Simulation summary

Task: estimate the r2SCAN+U result for tetragonal ferrous chromite.
Answer: valence band effective density of states Nv at 300 K 1.5e+21 per cm³, spacing between the uppermost valence band and the next one of like spin 0.00 eV and energy spacing ΔE between the α- and β-spin valence-band tops 1.33 eV

Q: What does r2SCAN+U give for monoclinic CrNaRb2O4 (#4)?
A: The valence band effective density of states Nv at 300 K is 8.3e+20 per cm³, the spacing between the uppermost valence band and the next one of like spin is 0.00 eV and the energy spacing ΔE between the α- and β-spin valence-band tops is 2.36 eV.

Q: What does r2SCAN+rVV10 give for monoclinic PuTlBr5 (#15)?
A: The valence band effective density of states Nv at 300 K is 4e+19 per cm³, the spacing between the uppermost valence band and the next one of like spin is 0.00 eV and the energy spacing ΔE between the α- and β-spin valence-band tops is 0.22 eV.

Task: estimate the r²SCAN result for AlAm3O6 (Cmc21).
Answer: valence band effective density of states Nv at 300 K 7.5e+19 per cm³, spacing between the uppermost valence band and the next one of like spin 0.14 eV and energy spacing ΔE between the α- and β-spin valence-band tops 2.90 eV

Task: estimate the r2SCAN+U result for monoclinic Fe7Mg2O12 (#15).
Answer: valence band effective density of states Nv at 300 K 2e+20 per cm³, spacing between the uppermost valence band and the next one of like spin 0.02 eV and energy spacing ΔE between the α- and β-spin valence-band tops 0.84 eV

Task: estimate the r2SCAN+U result for hexagonal Cr9Fe3SrO19 (#194).
Answer: valence band effective density of states Nv at 300 K 2.9e+20 per cm³, spacing between the uppermost valence band and the next one of like spin 0.00 eV and energy spacing ΔE between the α- and β-spin valence-band tops 1.36 eV

Task: estimate the r2SCAN+U result for monoclinic NiZn2SeO6 (#15).
Answer: valence band effective density of states Nv at 300 K 1e+20 per cm³, spacing between the uppermost valence band and the next one of like spin 0.00 eV and energy spacing ΔE between the α- and β-spin valence-band tops 0.57 eV

Q: What does r2SCAN+U give for tetragonal FeMnMgO4 (#91)?
A: The valence band effective density of states Nv at 300 K is 1.4e+20 per cm³, the spacing between the uppermost valence band and the next one of like spin is 0.00 eV and the energy spacing ΔE between the α- and β-spin valence-band tops is 0.68 eV.